Simulation summary

[MACE-MPA-0 (machine-learned potential)] Ge₄S₇O (P1): formation energy per atom = -0.42 eV per atom
[r2SCAN] Ag₆Ga (C2/m): formation energy per atom = 0.01 eV per atom
[HSE06] NbMo2Rh (Ama2): formation energy per atom = -0.12 eV per atom
[LDA] LaAu₄ZnIn (I4̄m2): formation energy per atom = -0.55 eV per atom
[PET-MAD-S 1.6 (machine-learned potential)] SrAlPt₂Sn (I4̄m2): formation energy per atom = -0.91 eV per atom
[HSE06] In4AsP3 (Cm): formation energy per atom = -0.33 eV per atom
[PET-OMat-S (machine-learned potential)] PdAuCu2 (R3m): formation energy per atom = -0.02 eV per atom
[optB86b-vdW] In4GaPSb4 (R3m) (remark: doubtful: it includes the strain energy of another functional's geometry): formation energy per atom = -0.06 eV per atom
[r2SCAN] InGaAlN₃ (Cmc2₁): formation energy per atom = -0.75 eV per atom
[SCAN] Ni₅CuAl₄ (P4/mmm) (remark: doubtful: it includes the strain energy of another functional's geometry): formation energy per atom = -0.64 eV per atom
[r2SCAN] MgZn₄Se₂STe₂ (Cm): formation energy per atom = -0.85 eV per atom
[MACE-MPA-0 (machine-learned potential)] SrNiH₆ (R3̄m): formation energy per atom = -0.30 eV per atom